DFT results

Ti<sub>2</sub>MnFe intermetallic (space group P4/mmm) by PBEsol => net magnetization 0.1 μB/atom
YCo2Zn (space group R3m), (11-20) surface, 8.0 Å film by PBEsol => net magnetization 0.5 μB/atom
lithium nickel oxide Li<sub>2</sub>NiO<sub>2</sub> (space group P-3m1), (0001) face, 9.9 Å film by LDA+U+SOC => net magnetization 0.4 μB/atom
Co<sub>4</sub>FePtNi<sub>12</sub> intermetallic (space group P-1) by PBEsol => net magnetization 1.0 μB/atom
Cr2ZrS4 (space group C2/m), (001) surface, 5.4 Å film by PBEsol => net magnetization 0.5 μB/atom
TaMn (space group Pm-3m), (110) surface, 8.6 Å film by r2SCAN => net magnetization 0.5 μB/atom
vanadium iron antimonide VFeSb (space group P6<sub>3</sub>/mmc), (11-20) face, 8.7 Å film by BEEF-vdW (remark: doubtful) => net magnetization 0.1 μB/atom
strontium vanadium oxide SrV<sub>3</sub>O<sub>8</sub> (space group C2/m), (1 0 0) face, 12.9 Å film by HSE06 => net magnetization 0.1 μB/atom
HfCo<sub>6</sub>Ga<sub>5</sub> intermetallic (space group Cmmm), (0 1 0) face, 6.1 Å film by HISS => net magnetization 0.9 μB/atom
titanium iron cobalt antimonide Ti<sub>2</sub>FeCoSb<sub>2</sub> (space group R3m) by PBEsol => net magnetization 0.1 μB/atom
Co<sub>2</sub>PtNi<sub>2</sub> intermetallic (space group R-3m), (10-11) face, 8.9 Å film by r²SCAN+rVV10 => net magnetization 1.2 μB/atom
Mn<sub>4</sub>GaAl intermetallic (space group Cmmm), (1 0 0) face, 5.8 Å film by PBEsol (remark: doubtful) => net magnetization 0.0 μB/atom
scandium iron carbide ScFeC<sub>2</sub> (space group P4/nmm), (1 0 0) face, 5.0 Å film by HSE06 => net magnetization 0.7 μB/atom
iron(II) fluoride(1 1 0) surface (space group C2/m), 9.2 Å film by PBEsol (remark: not the ground state) => net magnetization 1.3 μB/atom
MnFe<sub>7</sub>Pd<sub>6</sub>Ni<sub>2</sub> intermetallic (space group C2) by r2SCAN => net magnetization 1.8 μB/atom
NiCu5 (space group P-3m1) by r2SCAN => net magnetization 0.1 μB/atom
IrCoCuAl intermetallic (space group F-43m), (1 1 0) face, 8.2 Å film by HSE06 => net magnetization 0.5 μB/atom
chromium nitride(1 0 0) surface (space group I4/m), 11.2 Å film by SOGGA => net magnetization 0.1 μB/atom
magnesium chromium oxide Mg<sub>2</sub>Cr<sub>2</sub>O<sub>7</sub> (space group C2/m), (1 1 0) face, 4.9 Å film by PBEsol => net magnetization 0.2 μB/atom
NiCo<sub>3</sub>SiGe(1 0 0) surface (space group Pmn2<sub>1</sub>), 5.5 Å film by SOGGA => net magnetization 0.4 μB/atom
Mn2Pd6Ag (space group C2/m), (001) surface, 7.8 Å film by HSE03 (remark: not the ground state) => net magnetization 1.1 μB/atom
beta-erbium disilicate by OFR2 => net magnetization 0.5 μB/atom
titanium vanadium platinum selenide TiVPtSe<sub>6</sub> (space group Cm), 2D form, 1 layer by rVV10 => net magnetization 0.1 μB/atom
FeIr<sub>5</sub> intermetallic (space group Cm), (0 1 0) face, 6.8 Å film by r2SCAN => net magnetization 0.7 μB/atom
double perovskite WNiCa<sub>2</sub>O<sub>6</sub> by r2SCAN => net magnetization 0.2 μB/atom
MnNi5 (space group P-62m), (10-10) surface, 7.4 Å film by optB88-vdW => net magnetization 1.1 μB/atom
FePd<sub>2</sub>Zn intermetallic, slab model of the (110) surface, about 8 Å thick by PBEsol => net magnetization 0.8 μB/atom
BaMnP2Se8 (space group P-3) by PBEsol => net magnetization 0.2 μB/atom
L21 AlCo<sub>2</sub>Ti(1 1 0) surface, 8.1 Å film by PBEsol => net magnetization 0.0 μB/atom
Fe<sub>4</sub>Co<sub>3</sub> intermetallic (space group R-3m), (0001) face, 11.3 Å film by r²SCAN+rVV10 => net magnetization 2.4 μB/atom
TiNiSi-type CoMnGe(0 1 0) surface, 3.7 Å film by HSE06 => net magnetization 2.0 μB/atom
WTi2O6 (space group P-31m), (10-10) surface, 12.9 Å film by r2SCAN => net magnetization 0.2 μB/atom